Simulation summary

Task: estimate the r2SCAN+SOC result for rhombohedral MgHgS2 in R3m (remark: The undoped crystal's own electrons and holes change the coefficient by 10 μV/K or more up to 10¹⁸ per cm³ at 900 K, and the second set's often at heavier doping and lower temperature too. Those values hang on the gap, and on giving electrons and holes the same relaxation time. r2SCAN usually makes a gap too narrow. HSE06 gives these bands a gap of 1.68 eV).
Answer: intrinsic thermopower at 600 K with a scattering rate proportional to the density of states -903 uV/K and intrinsic thermopower at 900 K with a scattering rate proportional to the density of states -594 uV/K

Task: estimate the r2SCAN+rVV10 result for tetragonal CdGa2SnAs4 in I-42m.
Answer: per-axis rms displacement of Cd atoms from equilibrium at 0 K 0.044 Å, per-axis rms displacement of Ga atoms from equilibrium at 0 K 0.045 Å, per-axis rms displacement of Sn atoms from equilibrium at 0 K 0.038 Å and per-axis rms displacement of As atoms from equilibrium at 0 K 0.042 Å

Q: What does r2SCAN give for rhombohedral Li3Al2 in R-3m?
A: The resistivity ρ at 300 K is 11 μΩ·cm.

Q: What does r2SCAN give for the inner-shell 1s electrons of O atoms in orthorhombic calcium orthostannate (Ca2SnO4) in Pbam (reference: IrO2, in space group 136)?
A: The binding energy E_B (E_VBM = 0) is 527.60 eV, the XPS binding energy shift is -2.40 eV, the core-level shift excluding final-state screening is -4.08 eV and the BE shift due to core-hole screening is 1.68 eV.